Computed values

DFT (r2SCAN) predicts that a Ga atom (neighbours O at 1.87, 1.88, 1.90 and 1.91 Å; nearest metal In at 3.14 Å; 4.4 Å from the defect) at an O vacancy (charge +1; the missing O was bonded to 4 In; nearest metals In at 2.1 Å, In at 2.2 Å, In at 2.3 Å, In at 2.7 Å and Ga at 3.6 Å) in amorphous In-Ga oxide (In:Ga = 2:1) (remark: not checked against measurements; a learned potential made the glass; this method's Ga and In couplings were 30 to 70% too small in two measured radicals; the isotropic part lacks core polarization; this form is never the stable one in HSE06) has an isotropic hyperfine parameter for ⁶⁹Ga of 61.6 MHz, a principal ⁶⁹Ga hyperfine coupling constant of smallest magnitude of 59.0 MHz, a principal ⁶⁹Ga hyperfine coupling constant of intermediate magnitude of 59.5 MHz and a ⁶⁹Ga hyperfine coupling A<sub>zz</sub> (largest-magnitude principal value) of 66.2 MHz.

optB88-vdW//rev-vdW-DF2 predicts that the reaction CoH(PF3)4(g) + AlI3(g) → CoAl(s) + 4 PF3(g) + 1/2 H2(g) + 3/2 I2(g) (remark: this method missed its lab check, putting depositions too far uphill) has a reaction energy (electronic) of 3.70 eV, a ΔG<sub>rxn</sub> (200 °C, each gas at 1 bar) of 0.62 eV, a ΔG<sub>rxn</sub> (300 °C, each gas at 1 bar) of 0.03 eV and a ΔG<sub>rxn</sub> (400 °C, each gas at 1 bar) of -0.54 eV.

a mean-field microkinetic model on optB88-vdW//rev-vdW-DF2 (worse than guessing on published processes) predicts that thermal ALD of Ir on Ir(111) using IrH(CO)<sub>4</sub> and CH<sub>3</sub>CH(CH<sub>3</sub>)OH (doses: 10 Pa for 2 s then 100 Pa for 10 s, with 5 s purges) (remark: this model missed its lab check; the model has no sink for the precursor's carbon, so any that stays limits growth; unlimited, CVD-like growth from an endless supply of gas, with solid C favoured) has a net growth per cycle (GPC) of Ir at 100 °C of 6.7 atoms/nm², a net growth per cycle (GPC) of Ir at 200 °C of 3100 atoms/nm², a net growth per cycle (GPC) of Ir at 300 °C of 130000 atoms/nm² and a net growth per cycle (GPC) of Ir at 400 °C of 120000 atoms/nm².

HSE06 on r²SCAN+rVV10 geometries predicts that Si-doped m-HfO<sub>2</sub> (space group P21/c), 3.12 cat.% Si, with uncompensated O vacancies at 1.56% of O sites (fully relaxed, single Hf<sub>31</sub>SiO<sub>63</sub> SQS) (remark: not checked against measurements) has an energy relative to the polar orthorhombic Pca2_1 phase of -69.1 meV per formula unit.